First-principles data

With DFT-HSE06, we obtain for a selenium-on-oxygen substitution in bixbyite In2O3 (net spin 0 μB at charge +4 and 1 μB at charge +3) (remark: it has rearranged away from the named sites; one charge is never the lowest (negative U); the host also self-traps holes; such barriers missed their lab check, and real ones can be far lower) a classical capture barrier from the configuration-coordinate curves (hole capture at charge +3) of 0.00 eV.
Calculations on Nb on Hf's site next to interstitial H in monoclinic HfO2 in P21/c (net spin 0 μB at charge +2 and 1 μB at charge +1, in a metastable form at charge +1) with DFT-r2SCAN (remark: the pair isn't bound at some charges; the host also self-traps holes; such barriers missed their lab check, and real ones can be far lower) yield a classical capture barrier from the configuration-coordinate curves (hole capture at charge +1) of 1.44 eV and a Marcus capture barrier (hole capture at charge +1) of 1.34 eV.
With DD-r²SCAN, we obtain for a fluorine–vacancy defect pair (F_O–V_Ga) in beta-Ga2O3 (on the Ga site with 4 O neighbours at a mean 1.84 Å and the O site with 3 Ga neighbours at a mean 1.91 Å, net spin 3 μB at charge +1 and 2 μB at charge 0, in a metastable form at charge 0) (remark: the spin is unsure; the host also self-traps holes; from an extrapolated curve; such barriers missed their lab check, and real ones can be far lower) a classical capture barrier from the configuration-coordinate curves (hole capture at charge 0) of 0.06 eV.
Calculations on a phosphorus-on-aluminum substitution in wurtzite AlN in P6_3mc (net spin 0 μB at charge +2 and 1 μB at charge +1) with DFT-r2SCAN (remark: one charge is never the lowest (negative U); such barriers missed their lab check, and real ones can be far lower) yield a classical capture barrier from the configuration-coordinate curves (hole capture at charge +1) of 0.72 eV.
Calculations on a vanadium-on-gallium substitution in zinc-blende GaP (net spin 2 μB at charge 0 and 3 μB at charge -1) with DFT-HSE06 (remark: from an extrapolated curve; such barriers missed their lab check, and real ones can be far lower) yield a classical capture barrier from the configuration-coordinate curves (electron capture at charge 0) of 0.33 eV.
Calculations on Cl on C's site next to interstitial H in 4H-SiC in P63mc (on the hexagonal site of C, net spin 1 μB at charge +1 and 0 μB at charge 0, in a metastable form at charge +1) with DFT-HSE06 (remark: from an extrapolated curve; such barriers missed their lab check, and real ones can be far lower) yield a classical capture barrier from the configuration-coordinate curves (hole capture at charge 0) of 2.07 eV.
Calculations on a manganese-on-zirconium substitution in m-ZrO2 (net spin 1 μB at charge +2 and 2 μB at charge +1) with HISS (remark: the spin is unsure; may be a broken-symmetry spin state; the host also self-traps holes; such barriers missed their lab check, and real ones can be far lower) yield a classical capture barrier from the configuration-coordinate curves (hole capture at charge +1) of 0.04 eV and a Marcus capture barrier (hole capture at charge +1) of 0.04 eV.
With DD-r²SCAN, we obtain for a lithium–oxygen defect pair (Li_Ga–O_N) in wurtzite GaN in P6_3mc (net spin 2 μB at charge +1 and 1 μB at charge 0) (remark: the carrier changes its orbital on the way; from an extrapolated curve; such barriers missed their lab check, and real ones can be far lower) a classical capture barrier from the configuration-coordinate curves (electron capture at charge +1) of 1.83 eV, a classical capture barrier from the configuration-coordinate curves (hole capture at charge 0) of 0.01 eV and a Marcus capture barrier (hole capture at charge 0) of 0.02 eV.
Calculations on a copper-on-titanium substitution in rutile TiO2 (net spin 1 μB at charge -2 and 0 μB at charge -3) with DD-r²SCAN (remark: a lower electronic state was found; depends on the cell's size; such barriers missed their lab check, and real ones can be far lower) yield a classical capture barrier from the configuration-coordinate curves (electron capture at charge -2) of 0.00 eV and a Marcus capture barrier (electron capture at charge -2) of 0.01 eV.
With DFT-r2SCAN, we obtain for an interstitial iron atom in alpha-Al2O3 (net spin 3 μB at charge +1 and 2 μB at charge 0) (remark: from an extrapolated curve; such barriers missed their lab check, and real ones can be far lower) a classical capture barrier from the configuration-coordinate curves (electron capture at charge +1) of 0.02 eV.
Calculations on an interstitial nitrogen atom in ZrHfO4 in Pc (net spin 1 μB at charge +2 and 0 μB at charge +1, in a metastable form at charge +1) with DFT-HSE06 (remark: from an extrapolated curve; such barriers missed their lab check, and real ones can be far lower) yield a classical capture barrier from the configuration-coordinate curves (electron capture at charge +2) of 0.99 eV.
Calculations on a vacancy of Ge in α-quartz GeO2 in P3121 (net spin 0 μB at charge 0 and 1 μB at charge -1, in a metastable form at charge -1) with DD-r²SCAN (remark: one charge is never the lowest (negative U); from an extrapolated curve; such barriers missed their lab check, and real ones can be far lower) yield a classical capture barrier from the configuration-coordinate curves (electron capture at charge 0) of 0.05 eV, a Marcus capture barrier (electron capture at charge 0) of 0.05 eV and a Marcus capture barrier (hole capture at charge -1) of 2.47 eV.
Calculations on a titanium-on-yttrium substitution in bixbyite Y2O3 (on the Y site with 6 O neighbours at a mean 2.28 Å, net spin 0 μB at charge +1 and 1 μB at charge 0) with DD-r²SCAN (remark: the host also self-traps holes; such barriers missed their lab check, and real ones can be far lower) yield a classical capture barrier from the configuration-coordinate curves (hole capture at charge 0) of 1.65 eV and a Marcus capture barrier (hole capture at charge 0) of 1.52 eV.
With DD-r²SCAN, we obtain for antisite phosphorus on the indium sublattice in zinc-blende InP in F-43m (net spin 0 μB at charge +2 and 1 μB at charge +1) (remark: from an extrapolated curve; such barriers missed their lab check, and real ones can be far lower) a classical capture barrier from the configuration-coordinate curves (electron capture at charge +2) of 0.13 eV.
With DD-r²SCAN, we obtain for a magnesium–nitrogen defect pair (Mg_Zn–N_O) in ZnGaInO4 in P2/m (with its cations ordered, on the O site with 2 Ga + 2 Zn neighbours at a mean 2.03 Å, net spin 1 μB at charge 0 and 0 μB at charge -1) (remark: the pair isn't bound at some charges; from an extrapolated curve; such barriers missed their lab check, and real ones can be far lower) a classical capture barrier from the configuration-coordinate curves (hole capture at charge -1) of 0.65 eV.
Calculations on Ti on Si's site next to a vacancy of N in β-Si3N4 in P63/m (on the N site with 3 Si neighbours at a mean 1.73 Å, net spin 0 μB at charge +3 and 1 μB at charge +2, in a metastable form at charge +3) with DFT-HSE06 (remark: one charge is never the lowest (negative U); such barriers missed their lab check, and real ones can be far lower) yield a classical capture barrier from the configuration-coordinate curves (hole capture at charge +2) of 0.21 eV and a Marcus capture barrier (hole capture at charge +2) of 0.15 eV.
With DFT-r2SCAN, we obtain for a selenium–tin defect pair (Se_Si–Sn_Si) in Si-I (net spin 1 μB at charge +1 and 0 μB at charge 0) (remark: from an extrapolated curve; such barriers missed their lab check, and real ones can be far lower) a classical capture barrier from the configuration-coordinate curves (electron capture at charge +1) of 0.62 eV.
With DFT-HSE06, we obtain for a silicon–vacancy defect pair (Si_As–V_Ga) in zinc-blende GaAs in F-43m (net spin 0 μB at charge -2 and 1 μB at charge -3) (remark: the pair isn't bound at some charges; such barriers missed their lab check, and real ones can be far lower) a classical capture barrier from the configuration-coordinate curves (electron capture at charge -2) of 0.00 eV, a Marcus capture barrier (electron capture at charge -2) of 0.00 eV and a Marcus capture barrier (hole capture at charge -3) of 1.63 eV.